{"formula": "Ge2NiPt3Si2", "sg": "Pm", "case": "+3% (001) biaxial strain", "xc": "PBEsol", "longest distance from Pt to its first shell of neighbours [Å]": 3.132, "strain normal to the (001) plane [%]": -3.061}
{"formula": "WPtNi", "sg": "Imm2", "xc": "PBEsol", "longest distance from Pt to its first shell of neighbours [Å]": 2.714}